Simulation summary

Ti2NiS4 in C2/m, #12, at 2 GPa; TM; N(E) within ~0.2 eV of E_F: 0.318 states/eV per atom
Ni4TiMg in F-43m, #216; DFT-LDA; N(E) within ~0.2 eV of E_F: 0.671 states/eV per atom
CuTi2Hf in P4/mmm, #123; HSE06 hybrid DFT; N(E) within ~0.2 eV of E_F: 0.471 states/eV per atom; average Fermi velocity: 3.197 10⁵ m/s
Au2NiCo3Mn2N in Fmm2, #42, (001) plane strained biaxially by -2.25%, remaining dimensions unchanged; r²SCAN+rVV10; N(E) within ~0.2 eV of E_F: 0.523 states/eV per atom; near-E_F spin polarization: -29.18 %; largest atomic spin magnetic moment: 3.255 Bohr magnetons
RhIrFe2Zr4 in P4/mmm, #123; r2SCAN meta-GGA; N(E) within ~0.2 eV of E_F: 0.458 states/eV per atom; near-E_F spin polarization: 55.58 %; largest atomic spin magnetic moment: 1.816 Bohr magnetons
Ga5InAg in P4/mmm, #123; r2SCAN meta-GGA; N(E) within ~0.2 eV of E_F: 0.371 states/eV per atom
SnIrSe4 in P2/m, #10; r²SCAN+D3(BJ)-ATM; N(E) within ~0.2 eV of E_F: 0.397 states/eV per atom
GaNi4Zr2Sb in P-3m1, #164, +2% axial strain in the [1-100] direction; r²SCAN+rVV10; N(E) within ~0.2 eV of E_F: 0.514 states/eV per atom
Co3Pd in P6_3/mmc, #194, parallel spins; DFT-LDA; N(E) within ~0.2 eV of E_F: 0.678 states/eV per atom; near-E_F spin polarization: -59.25 %; largest atomic spin magnetic moment: 1.814 Bohr magnetons
BiSnCuSb in Pm, #6; DFT (PBEsol); N(E) within ~0.2 eV of E_F: 0.349 states/eV per atom
V2Se3 in R-3c, #167; WC; N(E) within ~0.2 eV of E_F: 0.832 states/eV per atom
TaSi3CGe3 in P3m1, #156; rSCAN; N(E) within ~0.2 eV of E_F: 0.265 states/eV per atom